a hole polaron in MgO strained by +0.5% and +0.5% was studied in PBEsol+U, where its self-trapping energy equals 0.299 eV, its hopping activation energy E_a equals 0.390 eV and its optical depth of the localised level equals 1.90 eV.
W Σ5(210) with B was studied in PBE, where its ideal work of separation equals 5.53 J m⁻², its grain-boundary embrittlement energy E_emb equals -1.02 eV per solute, its segregation energy of the most weakly bound segregant equals -4.45 eV and its GB expansion equals 0.464 Å.